Relaxed structures from a DFT study of an As vacancy near the interface of HfO2 on In-terminated InAs(001)

They can include metastable forms and reference structures, such as a clean host or a free molecule. Learned potentials proposed many of the starting structures, and made any amorphous part.

A periodic cell (As79H4Hf84In96O190, charge -1), relaxed in HSE06:
453
Lattice="12.2171 12.2171 0 -12.2171 12.2171 0 -0.5656 0.4822 28.2393" pbc="T T T"
O 0.91 12.96 0.046
O -11.305 12.966 0.051
In -6.31 15.502 0.229
In 5.904 15.501 0.23
In -0.158 2.759 0.259
In -0.164 14.978 0.252
In -3.612 6.884 0.413
In -3.609 19.097 0.416
In -2.908 11.886 0.457
In 9.306 11.888 0.456
In 2.736 6.529 0.771
In -9.342 12.327 0.75
In 2.872 12.326 0.751
In 2.743 18.729 0.767
As -1.562 7.944 1.622
As -1.562 20.163 1.624
As 1.218 4.622 1.746
As -4.839 4.896 1.732
As 1.221 16.829 1.743
As -4.835 17.111 1.736
As -4.842 10.772 1.793
As 7.368 10.78 1.792
As -7.686 7.995 1.863
As 4.523 8.012 1.871
As -1.817 13.812 1.859
As 10.387 13.819 1.855
As -7.638 13.892 1.937
As 4.576 13.892 1.935
As 1.324 10.688 2.043
As 1.322 22.905 2.041
In -0.318 6.215 3.225
In -0.316 18.426 3.216
In 2.9 3.217 3.276
In -3.186 9.263 3.27
In 9.017 9.263 3.264
In 2.901 15.429 3.281
In -3.345 15.481 3.272
In 8.855 15.483 3.276
In 5.891 6.322 3.381
In -6.233 12.308 3.434
In -0.204 12.328 3.391
In 5.974 12.311 3.441
In 11.996 12.326 3.379
In 5.892 18.527 3.39
In 2.902 9.258 3.521
In 2.898 21.453 3.499
As 1.354 1.675 4.815
As -1.776 4.703 4.827
As 1.285 7.653 4.846
As 1.375 13.886 4.837
As -1.757 16.912 4.826
As 1.278 19.865 4.84
As 4.356 4.758 4.859
As -4.715 7.785 4.867
As 7.491 7.795 4.867
As -7.775 10.795 4.947
As -1.747 10.803 4.891
As 10.441 10.814 4.881
As -4.74 13.903 4.891
As 7.455 13.911 4.902
As 4.356 16.963 4.873
As 4.433 10.825 4.979
In -0.2 3.179 6.333
In -9.375 12.332 6.348
In -0.171 15.401 6.346
In -0.214 21.462 6.342
In -3.25 6.23 6.403
In 2.82 6.22 6.433
In -6.238 9.273 6.438
In -0.177 9.252 6.371
In -3.232 12.347 6.419
In 8.949 12.341 6.43
In 2.857 12.364 6.425
In -6.324 15.422 6.364
In 5.87 15.402 6.403
In -3.25 18.443 6.379
In 2.813 18.433 6.427
In 5.966 9.279 6.452
As -7.848 13.845 7.849
As 1.27 4.701 7.931
As -1.691 7.73 7.929
As 4.391 7.745 7.917
As 1.394 10.738 7.919
As -1.654 13.85 7.897
As 10.526 13.858 7.892
As -4.796 16.943 7.892
As 7.393 16.955 7.91
As -1.731 19.963 7.909
As 4.382 19.974 7.909
As 1.349 22.974 7.858
As -4.709 10.784 7.973
As 7.47 10.798 7.999
As 4.365 13.872 7.976
As 1.285 16.932 7.962
In -3.2 15.425 9.338
In 8.974 15.417 9.348
In -6.335 12.317 9.374
In -0.153 12.261 9.402
In -9.4 15.335 9.357
In -0.201 24.461 9.38
In -0.178 6.259 9.525
In -3.182 9.225 9.507
In 2.947 9.268 9.529
In 5.836 12.248 9.498
In 2.827 15.417 9.476
In -6.303 18.461 9.463
In -0.22 18.498 9.494
In 5.876 18.472 9.47
In -3.261 21.403 9.52
In 2.873 21.493 9.454
As -4.728 13.851 10.767
As 7.436 13.884 10.816
As -7.897 16.872 10.833
As -10.955 13.826 10.88
As 1.295 13.832 10.943
As -1.815 4.753 10.957
As -4.797 7.746 11.031
As -1.52 10.65 11.011
As -7.801 10.791 10.964
As -1.798 16.981 10.962
As 4.297 17.019 11.013
As 1.321 20.03 11.043
As -1.586 22.863 10.967
As 1.429 7.719 11.095
As 7.338 7.78 11.082
As 4.529 10.611 11.154
In -3.225 12.237 12.184
In 8.939 12.208 12.174
In -6.18 15.465 12.241
In 2.909 12.285 12.34
In 5.989 15.495 12.315
In -0.345 3.098 12.36
In -9.391 12.344 12.384
In -0.277 15.396 12.383
In 2.826 6.031 12.587
In -3.291 6.242 12.601
In -6.275 9.306 12.58
In -3.354 18.448 12.567
In 2.781 18.534 12.64
In 0.009 9.214 12.764
In -0.049 21.528 12.772
In 5.885 8.958 13.131
As 10.189 13.847 13.735
As -7.739 13.922 13.651
As -2.029 13.939 13.739
As 4.488 13.881 13.676
As -4.538 10.812 13.902
As 7.717 10.787 13.938
As 1.15 4.46 14
As 1.223 16.814 14.031
As 7.341 16.885 14.121
As -5.021 16.974 14.069
As -1.665 7.64 14.193
As -7.93 7.937 14.178
As -10.719 11.033 14.223
As 1.495 11.051 14.202
As -1.711 19.878 14.162
In 4.925 6.24 14.449
In -6.256 12.379 15.102
In 6.053 12.392 15.103
In 3.068 15.373 15.23
In -0.388 0.434 15.31
In -0.449 12.662 15.319
In -9.114 15.44 15.252
In -0.708 5.507 15.497
In 8.536 14.933 15.499
In -3.76 15.027 15.489
In -0.735 17.793 15.504
In 5.59 18.288 15.476
In -2.861 9.506 15.622
In -2.843 21.749 15.662
In -8.985 9.73 15.938
O 3.9 5.041 15.988
O -1.176 10.812 16.034
O -1.138 23.03 16.044
O -2.157 4.13 16.133
O -2.163 16.369 16.11
O 3.915 17.106 16.057
In 3.111 10.191 16.165
O -7.078 10.833 16.215
O 5.128 10.91 16.236
O -5.544 13.923 16.419
O 6.694 13.941 16.447
O 2.679 13.911 16.59
O -9.464 13.98 16.616
O -0.139 1.996 16.786
O -0.171 14.203 16.795
H -3.965 9.31 16.929
H 8.301 9.316 16.997
O 9.428 13.925 17.195
O -2.832 13.961 17.175
O 1.539 9.335 17.332
O 1.583 21.506 17.31
O -1.303 8.356 17.605
O 5.622 18.55 17.626
O -1.266 20.578 17.607
O -0.434 5.38 17.671
O -3.784 6.551 17.658
O -0.442 17.593 17.68
O -3.749 18.769 17.683
Hf -0.265 22.342 17.734
Hf -1.503 3.23 17.829
O 5.576 6.474 17.832
O -8.086 9.07 17.801
O 4.084 9.168 17.778
Hf -0.331 10.121 17.752
Hf -1.528 15.464 17.815
Hf 3.973 5.378 17.996
Hf -10.745 13.947 18.024
Hf 1.435 13.923 18.035
Hf 3.865 17.524 18.06
Hf -6.547 10.387 18.173
Hf 5.71 10.383 18.203
O -11.419 11.971 18.301
O 0.791 11.963 18.304
Hf -6.384 14.069 18.253
Hf 5.851 14.05 18.281
O -7.481 15.649 18.258
O 4.697 15.59 18.309
O 2.295 3.936 18.541
Hf -1.98 6.721 18.506
O -4.687 11.404 18.511
O 7.543 11.422 18.525
O -7.303 12.315 18.48
O 4.916 12.306 18.502
O 2.28 16.151 18.543
Hf -1.966 18.965 18.51
O -2.111 10.922 18.615
O 10.132 10.921 18.622
O 2.317 6.574 18.669
O 2.296 18.773 18.685
Hf -3.159 12.742 18.783
Hf 9.092 12.73 18.809
Hf -5.141 6.824 18.985
O -5.314 8.902 18.989
O 6.922 8.918 19.034
Hf -5.126 19.042 19.004
O -2.473 4.602 19.142
Hf 2.565 8.694 19.092
Hf 2.58 20.922 19.08
O 0.114 3.111 19.199
O -4.669 14.261 19.249
O 0.101 15.32 19.194
O -2.468 16.807 19.157
O 7.563 14.267 19.27
Hf 0.811 5.184 19.394
Hf 0.769 17.392 19.428
O -2.184 2.144 19.647
O -2.191 14.342 19.637
O 0.457 9.627 19.682
Hf -3.595 9.982 19.723
Hf 8.661 9.98 19.731
O -9.614 13.529 19.673
O 2.612 13.547 19.671
O 0.474 21.856 19.678
O -9.31 10.615 19.752
O 2.891 10.62 19.762
O -3.206 7.795 19.862
O -3.155 20.044 19.884
O -0.46 6.866 19.969
O 4.355 17.363 20.034
O -0.44 19.081 19.989
O -4.981 5.1 20.08
O 4.35 5.151 20.054
O -4.972 17.299 20.104
O -7.883 7.94 20.183
O 4.295 7.989 20.201
O -6.878 10.489 20.235
O 5.338 10.489 20.238
Hf -8.716 15.51 20.19
Hf 3.483 15.459 20.218
Hf -3.755 15.727 20.318
Hf 8.468 15.744 20.321
Hf -10.992 11.531 20.385
Hf 1.207 11.502 20.412
Hf -7.983 12.168 20.444
O -7.162 14.15 20.388
O 5.057 14.131 20.422
Hf 4.227 12.154 20.46
O -0.49 12.537 20.587
O 11.733 12.545 20.596
O -3.226 11.864 20.729
O 9.007 11.865 20.747
O 2.129 4.926 20.977
O 2.139 17.135 20.978
Hf -0.684 2.404 21.109
O 1.822 7.867 21.105
Hf -0.69 14.61 21.101
O 1.841 20.1 21.103
O -2.008 9.548 21.236
Hf -0.073 8.418 21.261
Hf -0.056 20.658 21.265
O -1.99 21.783 21.259
O -0.298 4.55 21.405
Hf 3.462 6.529 21.404
O -0.292 16.762 21.396
Hf 3.456 18.749 21.405
O -5.348 7.329 21.476
Hf -6.611 8.933 21.491
Hf 5.614 8.931 21.497
O -5.341 19.546 21.47
O -4.555 9.785 21.692
O 7.672 9.789 21.709
O -9.571 12.196 21.817
O 2.63 12.194 21.82
O 1.208 14.75 21.842
O 1.201 2.539 21.855
O -6.423 12.383 21.896
O 5.793 12.367 21.91
O -2.504 3.26 21.989
O -3.345 5.874 22.046
Hf -3.354 7.974 22.009
O -5.249 15.52 22.034
O -2.499 15.476 21.982
O 6.961 15.53 22.025
Hf -3.343 20.198 22.019
Hf -1.663 11.526 22.08
Hf 10.575 11.532 22.093
O -3.339 18.104 22.06
O 0.383 10.459 22.171
O -8.5 15.134 22.246
O 0.399 22.685 22.175
Hf -5.321 5.328 22.328
O 3.72 15.135 22.264
Hf -5.315 17.542 22.319
O -7.219 17.846 22.514
O 4.99 17.848 22.508
Hf -6.719 14.207 22.589
Hf 5.505 14.198 22.597
O -1.058 1.195 22.711
O -1.371 7.463 22.652
O -1.06 13.401 22.702
O -1.359 19.69 22.657
Hf -1.664 5.109 22.812
O -7.993 8.077 22.774
O 4.236 8.067 22.783
Hf -1.66 17.33 22.809
Hf 1.408 4.481 22.87
Hf 1.411 16.695 22.87
O -6.646 10.131 23.225
O 5.574 10.125 23.23
Hf -5.085 11.436 23.166
Hf 7.144 11.425 23.168
Hf -9.897 13.692 23.215
Hf 2.315 13.688 23.224
O 2.724 5.904 23.293
O 2.72 18.122 23.296
O -3.197 12.267 23.411
O 9.027 12.262 23.43
O 0.076 5.642 23.835
O 0.079 17.856 23.828
O -3.621 8.076 23.973
Hf -2.385 14.172 23.989
Hf 9.831 14.173 23.997
O -3.613 20.294 23.983
O -1.147 3.532 24.139
O -1.385 10.641 24.051
O -8.134 13.299 24.094
O -5.528 13.299 24.085
O 4.08 13.289 24.091
O 6.696 13.3 24.086
O -1.141 15.745 24.13
O -1.373 22.861 24.061
O 1.886 3.185 24.316
O -5.357 5.36 24.341
O 1.009 12.653 24.349
O 1.879 15.398 24.315
O -5.344 17.574 24.34
Hf 4.512 6.172 24.416
Hf 0.712 10.606 24.376
O -11.2 12.658 24.352
Hf 4.51 18.387 24.416
Hf 0.722 22.828 24.376
Hf -7.957 9.272 24.555
Hf 4.259 9.269 24.558
O -2.395 5.758 24.684
O 0.371 8.603 24.707
O -9.472 10.602 24.712
O 2.737 10.594 24.707
O -2.387 17.97 24.683
O 0.38 20.824 24.712
Hf -1.635 7.84 24.802
Hf -1.628 20.062 24.805
O -3.836 15.246 24.899
O 8.376 15.251 24.899
O 7.744 10.546 24.97
O -4.473 10.551 24.963
O -6.464 7.835 25.055
O 5.753 7.834 25.066
O 3.179 7.668 25.259
O 3.183 19.886 25.258
O -8.094 16.786 25.407
O 4.121 16.782 25.404
O -1.583 13.17 25.528
O 10.637 13.174 25.536
Hf -0.641 4.824 25.72
Hf -4.744 8.593 25.722
Hf 7.476 8.588 25.727
Hf -2.616 11.212 25.66
Hf 9.603 11.214 25.661
Hf -0.639 17.039 25.715
Hf -3.967 4.884 25.883
Hf -3.968 17.101 25.876
O -2.534 9.141 26.037
Hf -8.313 12.263 25.995
Hf 3.903 12.26 25.996
Hf -5.215 14.045 25.956
Hf 7.001 14.047 25.957
O -2.525 21.361 26.043
Hf 1.339 7.385 26.107
O -7.184 10.44 26.062
O 5.028 10.439 26.064
Hf 1.343 19.601 26.108
O 1.365 5.355 26.19
O -0.692 6.835 26.246
O 1.366 17.569 26.185
O -0.687 19.049 26.244
Hf 2.54 3.689 26.282
O 0.228 11.122 26.327
Hf -11.867 13.232 26.299
Hf 0.346 13.23 26.297
Hf 2.539 15.903 26.283
O 0.24 23.344 26.334
O -9.788 13.677 26.482
O 2.425 13.675 26.473
O 0.26 3.137 26.579
O -4.137 6.764 26.622
O 0.262 15.351 26.575
O -4.131 18.978 26.625
O -3.995 12.716 26.661
O 8.221 12.717 26.66
O -6.932 13.466 26.684
O 5.281 13.468 26.68
O -2.192 4.356 26.966
O -5.316 15.861 26.971
O 6.898 15.862 26.973
O -2.183 16.568 26.966
H 2.879 6.725 27.421
H 2.881 18.933 27.413
O -5.303 8.901 27.664
O 6.915 8.898 27.669
O -2.126 11.173 27.673
O 10.093 11.178 27.675
O 0.995 8.453 27.758
O 0.999 20.664 27.761
O -8.709 11.503 27.862
O 3.503 11.504 27.862
O -8.815 16.278 27.974
O 3.399 16.279 27.973
In -0.394 10.034 28.191
In -7.039 10.113 28.219
In 5.176 10.113 28.222
In -0.392 22.25 28.187

A periodic cell (As79H4Hf84In96O190, charge -2, net moment 1 μB), relaxed in HSE06:
453
Lattice="12.2171 12.2171 0 -12.2171 12.2171 0 -0.5656 0.4822 28.2393" pbc="T T T"
O 0.892 12.964 0.044
O -11.317 12.967 0.05
In -0.184 14.988 0.24
In -6.315 15.498 0.218
In 5.902 15.503 0.226
In -0.169 2.76 0.254
In -3.614 6.887 0.409
In -3.609 19.094 0.423
In -2.916 11.889 0.455
In 9.304 11.891 0.456
In -9.343 12.335 0.731
In 2.863 12.342 0.738
In 2.728 6.526 0.778
In 2.739 18.732 0.766
As -1.567 7.948 1.621
As -1.562 20.166 1.622
As 1.208 4.62 1.746
As -4.843 4.901 1.729
As 1.211 16.834 1.733
As -4.845 17.111 1.732
As -4.85 10.775 1.787
As 7.367 10.785 1.795
As -7.69 8.003 1.854
As 4.516 8.014 1.871
As -1.829 13.818 1.852
As 10.383 13.821 1.856
As -7.64 13.892 1.931
As 4.57 13.9 1.933
As 1.321 10.7 2.038
As 1.325 22.911 2.03
In -0.328 6.216 3.221
In -0.318 18.43 3.212
In 2.896 3.215 3.268
In -3.199 9.267 3.261
In 9.019 9.265 3.26
In 2.891 15.44 3.271
In -3.355 15.483 3.269
In 8.853 15.488 3.27
In -6.332 6.323 3.378
In 5.885 6.324 3.377
In -6.242 12.307 3.431
In -0.216 12.336 3.38
In 5.968 12.317 3.436
In 12 12.327 3.371
In 2.893 9.263 3.515
In 2.897 21.461 3.492
As 1.353 1.676 4.812
As -1.782 4.704 4.824
As 1.274 7.657 4.836
As 1.359 13.902 4.821
As -1.762 16.914 4.816
As 1.282 19.868 4.829
As 4.349 4.756 4.85
As -4.731 7.796 4.86
As 7.49 7.795 4.858
As -7.783 10.8 4.948
As -1.768 10.815 4.875
As 10.446 10.816 4.874
As -4.751 13.904 4.883
As 7.453 13.916 4.894
As 4.343 16.983 4.856
As 4.426 10.83 4.971
In -0.201 3.18 6.329
In -0.204 9.258 6.346
In -0.182 15.408 6.346
In -0.203 21.466 6.331
In -3.27 6.233 6.386
In 2.806 6.214 6.417
In -6.247 9.283 6.445
In 5.966 9.283 6.437
In -9.375 12.341 6.355
In 8.953 12.345 6.417
In -3.245 12.353 6.42
In 2.842 12.377 6.397
In -6.332 15.421 6.358
In 5.866 15.428 6.372
In -3.254 18.44 6.371
In 2.807 18.442 6.431
As 1.264 4.703 7.929
As -1.723 7.741 7.901
As 4.383 7.744 7.888
As 1.355 10.766 7.871
As -7.855 13.858 7.858
As -1.672 13.862 7.892
As 4.347 13.91 7.924
As 10.522 13.862 7.886
As -4.794 16.935 7.878
As 7.384 16.958 7.901
As -1.714 19.954 7.886
As 4.38 19.976 7.914
As 1.35 22.977 7.858
As -4.73 10.803 7.978
As 7.476 10.797 7.983
As 1.277 16.939 7.961
In 8.965 15.42 9.341
In 2.88 9.258 9.445
In -6.335 12.348 9.404
In -0.177 12.27 9.397
In 5.845 12.313 9.415
In -9.409 15.345 9.373
In -3.212 15.426 9.36
In -6.323 18.446 9.427
In -0.203 24.467 9.374
In -0.221 6.263 9.491
In -3.202 9.232 9.498
In 2.821 15.423 9.472
In -0.228 18.497 9.508
In 5.875 18.47 9.477
In -3.227 21.405 9.489
In 2.879 21.505 9.461
As -4.746 13.885 10.812
As 7.435 13.881 10.809
As -7.851 16.843 10.843
As -1.833 4.754 10.948
As -10.962 13.825 10.882
As 1.292 13.836 10.924
As -4.803 7.748 11.033
As 1.359 7.754 11.02
As -1.55 10.658 10.988
As 4.427 10.722 10.992
As -7.8 10.803 10.976
As -1.809 16.987 10.975
As 4.302 17.006 11.014
As -4.782 19.893 11.014
As 1.328 20.033 11.039
As -1.587 22.869 10.963
In 8.914 12.186 12.177
In -3.228 12.25 12.198
In 5.972 15.462 12.329
In -0.36 3.099 12.353
In 2.859 6.093 12.421
In 2.819 12.267 12.39
In -9.383 12.365 12.399
In -0.288 15.379 12.376
In -6.128 15.525 12.36
In -3.295 6.247 12.611
In 5.928 9.154 12.648
In -6.254 9.329 12.596
In 2.792 18.535 12.636
In -3.401 18.326 12.68
In 0.021 9.288 12.753
In -0.045 21.531 12.766
As 4.484 13.828 13.682
As 10.176 13.831 13.732
As -7.737 13.938 13.67
As -1.985 13.911 13.755
As 1.167 4.507 13.921
As 7.692 10.725 13.92
As -4.51 10.803 13.928
As 1.245 16.806 14.003
As 7.332 16.87 14.122
As -1.69 19.858 14.134
As -1.641 7.638 14.167
As -7.921 7.94 14.173
As -10.72 11.034 14.223
As -5.136 17.056 14.234
As 1.549 10.943 14.256
In 4.042 6.911 14.789
In 5.998 12.292 15.133
In -6.243 12.375 15.104
In 3.088 15.374 15.211
In -9.128 15.494 15.229
In -0.394 0.424 15.313
In -0.362 12.604 15.267
In -3.727 15.111 15.42
In -0.692 5.498 15.478
In 8.521 14.914 15.5
In -0.669 17.817 15.504
In 5.592 18.29 15.48
In -2.8 9.462 15.676
In -2.815 21.664 15.681
In -8.982 9.724 15.94
O 3.689 5.15 16.031
In 3.344 9.447 15.968
O -1.131 10.782 16.031
O -1.151 23.019 16.041
O -2.145 4.119 16.111
O -2.084 16.386 16.082
O 3.925 17.103 16.06
O 5.211 10.744 16.25
O -7.082 10.825 16.211
O -5.572 13.888 16.433
O 6.677 13.877 16.439
O -9.503 14.032 16.593
O 2.68 13.954 16.594
O -0.161 1.981 16.792
O -0.181 14.149 16.801
H -3.981 9.307 16.919
H 8.269 9.35 16.971
O 9.407 13.933 17.202
O -2.869 14.016 17.159
O 1.582 21.501 17.312
O 1.577 9.24 17.369
O -1.31 8.364 17.591
O 5.631 18.545 17.63
O -1.282 20.583 17.59
O -0.431 5.378 17.67
O -3.774 6.553 17.653
Hf -0.241 10.109 17.735
O -0.413 17.617 17.683
O -3.742 18.779 17.688
Hf -0.266 22.348 17.735
Hf -1.516 3.236 17.824
O -8.084 9.068 17.805
Hf -1.514 15.455 17.786
O 5.576 6.439 17.874
O 4.147 9.093 17.945
Hf 3.967 5.36 18.04
Hf 1.437 13.905 18.026
Hf -10.755 13.968 18.019
Hf 3.877 17.509 18.068
Hf -6.537 10.387 18.166
Hf 5.702 10.364 18.205
Hf -6.385 14.064 18.243
O -7.495 15.641 18.238
O 0.805 11.937 18.314
O -11.426 11.968 18.286
Hf 5.847 14.026 18.276
O 4.704 15.574 18.314
Hf -1.967 6.731 18.495
O -4.683 11.404 18.498
O -7.308 12.308 18.484
O 4.913 12.286 18.511
Hf -1.958 18.963 18.512
O 2.281 3.908 18.581
O -2.101 10.926 18.584
O 10.134 10.918 18.631
O 7.549 11.425 18.565
O 2.288 16.149 18.554
O 2.326 6.546 18.741
Hf -3.153 12.746 18.743
O 2.312 18.768 18.69
Hf 9.091 12.726 18.818
Hf -5.129 6.83 18.982
O -5.302 8.903 18.981
O 6.95 8.914 19.04
Hf -5.118 19.047 19.013
O -2.48 4.6 19.137
Hf 2.573 8.69 19.134
O -2.459 16.8 19.138
Hf 2.583 20.916 19.079
O 0.095 3.11 19.198
O 0.106 15.317 19.184
O -4.676 14.251 19.257
O 7.555 14.268 19.27
Hf 0.803 5.183 19.413
Hf 0.776 17.389 19.425
O -2.184 14.331 19.624
O -2.192 2.144 19.655
O 0.45 9.638 19.7
Hf -3.567 9.992 19.699
Hf 8.659 9.983 19.749
O -9.642 13.483 19.669
O 2.598 13.527 19.679
O 0.47 21.863 19.677
O -9.308 10.6 19.767
O 2.897 10.601 19.823
O -3.195 7.796 19.86
O -3.135 20.039 19.899
O -0.457 6.87 19.971
O 4.36 17.347 20.043
O -0.431 19.087 19.989
O -4.977 5.105 20.084
O 4.344 5.101 20.102
O -4.956 17.301 20.116
O -7.874 7.932 20.183
O -6.87 10.482 20.23
Hf 3.479 15.444 20.223
Hf -8.745 15.489 20.224
O 4.314 7.944 20.27
O 5.35 10.472 20.284
Hf -3.746 15.719 20.301
Hf 8.463 15.74 20.319
Hf 1.217 11.516 20.413
Hf -10.982 11.552 20.365
Hf -7.978 12.154 20.444
O -7.188 14.143 20.401
O 5.049 14.117 20.433
Hf 4.238 12.13 20.473
O -0.488 12.543 20.588
O 11.733 12.548 20.597
O -3.215 11.864 20.704
O 9.014 11.871 20.764
O 2.112 4.924 21.006
O 2.142 17.138 20.982
Hf -0.688 2.403 21.108
O 1.818 7.865 21.148
Hf -0.687 14.61 21.088
O 1.847 20.103 21.102
O -2.007 9.555 21.238
Hf -0.071 8.426 21.268
Hf -0.051 20.664 21.262
O -1.983 21.787 21.273
O -0.307 4.546 21.41
Hf 3.456 6.508 21.435
O -0.289 16.762 21.393
Hf 3.46 18.746 21.402
O -5.342 7.333 21.474
Hf -6.606 8.932 21.489
Hf 5.61 8.916 21.532
O -5.327 19.544 21.489
O -4.551 9.791 21.693
O 7.681 9.787 21.734
O 1.212 2.538 21.844
O -9.563 12.196 21.823
O 2.64 12.202 21.838
O 1.214 14.753 21.839
O -6.414 12.378 21.892
O 5.803 12.366 21.925
O -2.511 3.26 21.994
Hf -3.354 7.985 22.004
O -5.249 15.513 22.034
O -2.496 15.474 21.972
O 6.959 15.531 22.026
Hf -3.335 20.196 22.028
O -3.346 5.882 22.05
Hf -1.661 11.533 22.067
Hf 10.584 11.532 22.098
O -3.335 18.103 22.078
O 0.385 10.47 22.182
O 0.406 22.693 22.18
Hf -5.319 5.331 22.322
O -8.5 15.136 22.275
O 3.723 15.142 22.273
Hf -5.31 17.536 22.317
O -7.211 17.85 22.539
O 4.995 17.857 22.509
Hf -6.716 14.203 22.586
Hf 5.506 14.198 22.6
O -1.052 1.199 22.717
O -1.373 7.469 22.656
O -1.051 13.406 22.701
O -1.35 19.691 22.662
Hf -1.669 5.113 22.813
O -7.993 8.081 22.773
O 4.233 8.058 22.833
Hf -1.653 17.329 22.807
Hf 1.398 4.477 22.89
Hf 1.417 16.695 22.869
O -6.643 10.131 23.225
Hf -5.078 11.431 23.155
Hf 7.15 11.419 23.171
Hf -9.893 13.686 23.216
Hf 2.319 13.692 23.226
O 2.725 5.886 23.327
O 5.578 10.125 23.262
O 2.726 18.122 23.298
O -3.197 12.275 23.392
O 9.034 12.261 23.445
O 0.068 5.651 23.84
O 0.086 17.855 23.828
O -3.619 8.08 23.973
Hf -2.387 14.174 23.976
Hf 9.829 14.175 23.995
O -3.604 20.294 23.997
O -1.142 3.534 24.14
O -1.387 10.648 24.051
O -8.136 13.288 24.1
O -5.527 13.3 24.084
O 4.081 13.295 24.105
O 6.701 13.306 24.092
O -1.143 15.747 24.128
O -1.368 22.859 24.066
O 1.879 3.174 24.328
O -5.358 5.36 24.34
O 1.879 15.402 24.32
O -5.333 17.574 24.347
Hf 4.52 6.175 24.436
Hf 0.71 10.611 24.371
O -11.195 12.657 24.358
O 1.015 12.657 24.358
Hf 4.514 18.387 24.417
Hf 0.726 22.828 24.37
Hf -7.954 9.272 24.551
Hf 4.258 9.269 24.583
O -2.398 5.758 24.688
O 0.371 8.607 24.713
O -9.47 10.599 24.717
O 2.736 10.595 24.726
O -2.38 17.97 24.689
O 0.387 20.825 24.713
Hf -1.636 7.842 24.801
Hf -1.622 20.064 24.809
O -3.831 15.246 24.901
O 8.38 15.256 24.904
O 7.751 10.546 24.982
O -4.465 10.556 24.96
O -6.461 7.837 25.054
O 5.758 7.833 25.095
O 3.182 7.667 25.29
O 3.189 19.886 25.262
O -8.088 16.784 25.429
O 4.125 16.783 25.408
O -1.588 13.175 25.522
O 10.637 13.18 25.538
Hf -0.645 4.827 25.723
Hf -4.741 8.599 25.717
Hf 7.486 8.59 25.738
Hf -2.61 11.215 25.661
Hf 9.608 11.217 25.661
Hf -0.632 17.04 25.712
Hf -3.973 4.889 25.881
Hf -3.964 17.103 25.873
O -2.531 9.143 26.039
Hf -8.31 12.262 25.993
Hf 3.904 12.264 26.005
Hf -5.214 14.047 25.951
Hf 7 14.05 25.958
Hf 1.334 7.388 26.113
O -7.178 10.444 26.057
O 5.032 10.448 26.083
Hf 1.348 19.604 26.108
O -2.511 21.364 26.052
O 1.362 5.356 26.191
O -0.696 6.836 26.25
O 1.372 17.572 26.185
O -0.679 19.049 26.246
Hf 2.537 3.691 26.289
O 0.213 11.127 26.327
Hf -11.87 13.233 26.297
Hf 0.339 13.234 26.294
Hf 2.54 15.905 26.284
O 0.237 23.347 26.333
O -9.787 13.675 26.499
O 2.423 13.676 26.492
O 0.258 3.14 26.582
O -4.138 6.769 26.621
O 0.266 15.354 26.573
O -4.122 18.977 26.634
O -3.996 12.717 26.66
O 8.222 12.724 26.664
O -6.931 13.47 26.686
O 5.282 13.475 26.691
O -2.193 4.358 26.972
O -5.315 15.863 26.97
O 6.895 15.869 26.973
O -2.173 16.566 26.972
H 2.869 6.715 27.432
H 2.884 18.934 27.416
O -5.301 8.905 27.661
O 6.923 8.901 27.68
O -2.133 11.174 27.678
O 10.092 11.184 27.679
O 0.99 8.455 27.765
O 1.001 20.668 27.76
O -8.708 11.499 27.86
O 3.502 11.51 27.872
O -8.827 16.278 27.987
O 3.396 16.287 27.977
In -0.397 10.039 28.189
In -7.04 10.114 28.213
In 5.178 10.117 28.23
In -0.393 22.253 28.18
